Computed values

- ordered Ga0.5Al0.5N in P3m1, O substitutional on N (next to 1 Al and 3 Ga), 1 in 18: SevenNet-0 (machine-learned potential) substitution energy E_sub -2.04 eV
- LaCrO3 (lanthanum chromite) in R-3c, Ga substitutional on Cr, 1 in 8: LDA (remark: doubtful: it includes the strain energy of another functional's geometry) substitution energy E_sub 0.75 eV
- Cu3HgC in R-3m, Pb substituting for Hg, 1 in 7: PBE substitution energy E_sub 0.31 eV
- ZrTi2N3 in C2/m, Bi substitutional on Ti, 1 in 10: PET-OMAD-S (machine-learned potential) substitution energy E_sub 7.64 eV
- TaMoS4 in P-6m2, vanadium substitutional on Mo, under +1% of biaxial strain in the (0001) plane, 1 in 4: PBE+D3(BJ) substitution energy E_sub 0.14 eV
- layered hexagonal AlN in P63/mmc, C substituting for N, 1 in 24: WC (remark: doubtful: it includes the strain energy of another functional's geometry) substitution energy E_sub 4.89 eV
- InGa4AlP6 in P3m1, Fe substitutional on Ga (site 1 of 4), 1 in 12: LDA (remark: doubtful: it includes the strain energy of another functional's geometry) substitution energy E_sub 1.98 eV
- cuprite-type silver oxide, N substitutional on O, 1 in 8: LAK (remark: doubtful: it includes the strain energy of another functional's geometry) substitution energy E_sub 3.68 eV
- SiO2 (silica) in P1, Ga substitutional on Si (site 4 of 4), 1 in 8: PBEsol (remark: doubtful: it includes the strain energy of another functional's geometry) substitution energy E_sub 5.84 eV
- zinc-blende AlAs in F-43m, Mg substituting for Al, 1 in 16: PET-OMat-S (machine-learned potential) substitution energy E_sub 0.51 eV
- Mg3S2Se in P-3m1, Te substitutional on Se, 1 in 4: r2SCAN (remark: doubtful: it includes the strain energy of another functional's geometry) substitution energy E_sub 1.55 eV
- TaSi3C4 in P3m1, Nb substitutional on Ta, 1 in 4: PBE substitution energy E_sub 0.07 eV
- ordered Al0.5Ga0.5As in P4/mmm, Zn substitutional on Al, 1 in 8: PBE substitution energy E_sub 0.54 eV
- LiCa2Tl in Fm-3m, Zn substitutional on Tl, 1 in 8: r2SCAN (remark: doubtful: it includes the strain energy of another functional's geometry) substitution energy E_sub 1.09 eV
- CdZnTe2 in P3m1, Al substituting for Cd (site 3 of 3), 1 in 9: PET-OMAD-S (machine-learned potential) substitution energy E_sub 0.16 eV
- Hf3Zr3C2N2 in P1, S substitutional on N (next to 4 Hf and 2 Zr), 1 in 6: AM05 (remark: doubtful: it includes the strain energy of another functional's geometry) substitution energy E_sub 1.65 eV
- GaAl2N3 in P3m1, Zn substituting for Al (site 3 of 4), 1 in 16: MACE-MPA-0 (machine-learned potential) substitution energy E_sub 3.31 eV
- Al3NPAs in P3m1, Si substituting for P, 1 in 4: r2SCAN substitution energy E_sub 2.74 eV
- MgSn2SSe2 in P-3m1, Cl substitutional on S, 1 in 4: LDA (remark: doubtful: it includes the strain energy of another functional's geometry) substitution energy E_sub 0.19 eV
- γ-Nb4N3, O substitutional on N (site 1 of 2), 1 in 15: PBE substitution energy E_sub -1.14 eV
- Hf2SSeTe2 in P3m1, Zr substituting for Hf (site 2 of 4), 1 in 12: PET-OMAD-S (machine-learned potential) (remark: doubtful: it includes the strain energy of another functional's geometry) substitution energy E_sub -0.17 eV
- ordered Ta0.25Nb0.75P in C2, Pb substitutional on P (site 3 of 3), 1 in 16: r2SCAN substitution energy E_sub 4.74 eV
- monoclinic Li2MnO3, P substitutional on O (site 2 of 2), 1 in 18: PBEsol substitution energy E_sub 6.44 eV
- marcasite-type ruthenium diantimonide, Sn substitutional on Sb, 1 in 16: PET-MAD-S 1.6+D3(BJ) (machine-learned potential) substitution energy E_sub 0.38 eV
- ordered GeS0.5Se1.5 in P3m1, P substitutional on Se (site 1 of 3), 1 in 12: r2SCAN (remark: doubtful: it includes the strain energy of another functional's geometry) substitution energy E_sub 1.41 eV
- Ga2AlPAs2 in I-4m2, Zn substitutional on Al, 1 in 5: rev-vdW-DF2 (remark: doubtful: it includes the strain energy of another functional's geometry) substitution energy E_sub 1.28 eV
- NbSSe in P-3m1, Cl substitutional on Se, 1 in 8: PBE (remark: doubtful: it includes the strain energy of another functional's geometry) substitution energy E_sub -0.98 eV
- In3As2Sb in Pm, Cd substitutional on In (site 3 of 6), 1 in 12: WC (remark: doubtful: it includes the strain energy of another functional's geometry) substitution energy E_sub 0.63 eV
- Ge3Si3N8 in P-6, C substituting for N (next to 1 Ge and 2 Si), 1 in 24: revPBE (remark: doubtful: it includes the strain energy of another functional's geometry) substitution energy E_sub 2.85 eV
- ordered W0.25Mo0.75S2 in Pmm2, Se substitutional on S (site 1 of 4), 1 in 16: PBE+D3(BJ) substitution energy E_sub 0.55 eV
- Ir7Pt in P-1, Au substitutional on Pt, 1 in 4: PBE substitution energy E_sub 1.06 eV
- InSb3Te6, Bi substituting for Te (site 5 of 6) in a sheet, 1 in 12: PET-MAD-S 1.6 (machine-learned potential) substitution energy E_sub 0.50 eV